First-principles data

Sc4AsTeSe3 (P-1, triclinic), P-1 site ordering, fraction of unlike pairs = 44% by PET-OMAD-S (machine-learned potential) → E_f -1.5 eV per atom
VRuCoCd (P4mm, tetragonal) by PBEsol (remark: doubtful) → Fermi-surface average of vF 2.415 10⁵ m/s
ZnBi2O6 (Pnnm, orthorhombic) by r2SCAN (remark: doubtful: two programs disagree under PBEsol) → median of the optical transition energies 3.364 eV
LiCoN (Pmn21, orthorhombic), under biaxial strain of +3% in the (010) plane by r2SCAN → lattice constant a 2.858 angstrom, b lattice parameter 4.651 angstrom, unit cell dimension c 4.357 angstrom, crystal density 4.580 g cm⁻³, average nearest-neighbor distance 1.888 angstrom, d_min(Li–first shell) 2.008 angstrom
BaYGe2 (Cmcm) by WC (remark: doubtful: it includes the strain energy of another functional's geometry) → E_f -0.8 eV per atom
C28H26Si2 (P-1) by r2SCAN+D3(BJ) (remark: doubtful) → hole conductivity effective mass (directional harmonic mean) 3.251 m_0
beta-KrF2, at p = 4 GPa by HSE06+D3 → calculated Eg (direct) 5.206 eV, hole conductivity effective mass (directional harmonic mean) 1.644 m_0
LiLaTe2 (R-3m) by r2SCAN → electron effective mass 0.44 m_0